GdTi2Ni3Sn3 in P3m1, #156
functional: r2SCAN
mass per unit volume: 7.68 g cm⁻³
energy above the convex hull of competing phases: 41 meV/atom
energy of cohesion: 4.69 eV atom⁻¹
D(EF): 0.45 per eV per atom

hübnerite (MnWO4)
functional: r²SCAN+U
mass per unit volume: 7.23 g cm⁻³
measured: density 7.18 g/cm³ (huebnerite)

ThNb4C5 in C2/m, #12
functional: r2SCAN
mass per unit volume: 8.54 g cm⁻³
energy above the convex hull of competing phases: 104 meV/atom
energy of cohesion: 7.49 eV atom⁻¹
D(EF): 0.34 per eV per atom

AgY2MnO6 in P21/c, #14
functional: PBE
mass per unit volume: 6.06 g cm⁻³
energy above the convex hull of competing phases: 95 meV/atom
energy of cohesion: 5.63 eV atom⁻¹

TiBeSi in P-6m2, #187
functional: r2SCAN
mass per unit volume: 3.73 g cm⁻³
energy of cohesion: 4.93 eV atom⁻¹
D(EF): 0.21 per eV per atom

cubic Ti2C
functional: r2SCAN
mass per unit volume: 4.47 g cm⁻³
energy of cohesion: 6.41 eV atom⁻¹
D(EF): 0.38 per eV per atom

rocksalt EuTe
functional: r²SCAN+D3
mass per unit volume: 6.73 g cm⁻³
energy above the convex hull of competing phases: -514 meV/atom
D(EF): 0.18 per eV per atom
measured: density 6.48 g/cm³

CdI2-type MnI2
functional: HSE06
mass per unit volume: 4.49 g cm⁻³
measured: density 5.01 g/cm³ (CdI2 type, from X-ray lattice parameters, X-ray diffraction)

Os9Cu in P-6m2, #187
functional: PBE
mass per unit volume: 20.84 g cm⁻³
energy above the convex hull of competing phases: 67 meV/atom
energy of cohesion: 7.85 eV atom⁻¹
D(EF): 0.61 per eV per atom

Mn2SnO4 in Imma, #74
functional: r²SCAN+U
mass per unit volume: 5.51 g cm⁻³
energy above the convex hull of competing phases: -11 meV/atom

Zr3Ti2Si3 in P63/mcm, #193
functional: PBE
mass per unit volume: 5.36 g cm⁻³
energy of cohesion: 6.21 eV atom⁻¹
D(EF): 0.48 per eV per atom

paraelectric BaAl2O4
functional: r2SCAN
mass per unit volume: 4.07 g cm⁻³
energy of cohesion: 6.26 eV atom⁻¹
measured: BaAl2O4 (P63): density 3.99 g/cm³

SrPtXe2F6 in Fm-3m, #225
functional: r2SCAN
mass per unit volume: 5.76 g cm⁻³
energy above the convex hull of competing phases: 156 meV/atom
energy of cohesion: 3.23 eV atom⁻¹

CH3B3O3 in C2, #5
functional: PBE
mass per unit volume: 0.96 g cm⁻³
energy above the convex hull of competing phases: 86 meV/atom
energy of cohesion: 5.49 eV atom⁻¹

GdBe2 in Fd-3m
functional: r²SCAN+rVV10
mass per unit volume: 6.39 g cm⁻³
energy above the convex hull of competing phases: 228 meV/atom
energy of cohesion: 3.93 eV atom⁻¹
D(EF): 0.36 per eV per atom

LiMnF3 in R3c
functional: r2SCAN
mass per unit volume: 3.62 g cm⁻³
energy above the convex hull of competing phases: 16 meV/atom
energy of cohesion: 4.48 eV atom⁻¹